Computed values

r²SCAN predicts that missing O atom with S added, near the boundary of amorphous Al$_2$O$_3$ on amorphous InGaZnO$_4$ (distance from interface 1 into the amorphous Al$_2$O$_3$: 5.1 Å) (remark: one site in one model; a nearby site is lower; a lower state of another sort isn't counted; a lower structure may be missing; includes a wider rearrangement of the stack; not checked against measurements) has an energy required to remove the S atom to a free atom, with the Fermi level at the VBM of amorphous InGaZnO$_4$ of 3.35 eV. HSE06 gives missing O atom with S added, near the boundary of amorphous SiO$_2$ on amorphous InGaZnO$_4$ (model 2) (distance from interface 2 into the amorphous InGaZnO$_4$: 1.3 Å) (remark: one site in one model; a lower structure may be missing; includes a wider rearrangement of the stack; an unsure charge correction; its depth differs with its charge; not checked against measurements) an energy required to remove the S atom to a free atom, with the Fermi level at the VBM of amorphous InGaZnO$_4$ of 6.30 eV and an energy released on binding a free S atom, with the Fermi level at mid-gap of amorphous InGaZnO$_4$ of 3.68 eV.